Simulation summary

We ran rev-vdW-DF2 on GaEt3 adsorbed on bare Ru(0001) (coverage 0.99 per nm², reacted: split into GaC2H5 (on Ru) and 2 × C2H5 (on Ru), 2 Ga-C bonds opened) (remark: the same calculation in r2SCAN+rVV10 missed its lab check; other products may be lower) and found that its reactive adsorption energy E_ads vs. gas-phase adsorbate (more negative = stronger binding) is -3.21 eV. When the gas-phase dissociative ionization e⁻ + CI4 → CI3⁺ + I + 2 e⁻ is calculated with r2SCAN-D4//ωB97X-D3(BJ), the minimum energy thermochemically required for the reaction at 0 K is 8.76 eV. We ran r²SCAN on an O atom (bonded to 2 In and 2 Ga; 2.62 Å from the defect) at interstitial H (charge -1; as a hydroxyl; nearest metals Zn at 2.2 Å, In at 2.4 Å, In at 2.6 Å, Ga at 2.7 Å and Zn at 3.2 Å) in amorphous indium gallium zinc oxide with an atomic ratio of In:Ga:Zn = 4:1:1 (remark: not checked against measurements; a learned potential made the glass; the structure isn't a minimum in HSE06; metals trap two of the electrons, and in HSE06 such forms are almost never as stable as charge +1; includes a lasting rearrangement of the glass; without the cell's charged background, about 0.2 eV higher per unit of positive charge; with the core hole its sign may differ) and found that its initial-state contribution to the O 1s binding energy shift from the average over O atoms in the defect-free film is 0.49 eV and its ΔEB(O 1s, initial state) with respect to the same site in the defect-free cell is 0.34 eV. When the Si–H bond-breaking reaction of Si(SiH3)3–H, a cluster model for Si, with F⁻(aq) (3 extra explicit H2O, [etchant] = 1 M, direct route, no adduct) is calculated with DLPNO-CCSD(T)/CBS//B3LYP-D4 plus ωB97M-V/SMD solvation (remark: this method missed its lab check; the change with temperature is unreliable), the base-10 logarithm of the per-bond Eyring rate in s⁻¹ at 80 °C and an etchant concentration of 1 mol L⁻¹ is -9.2.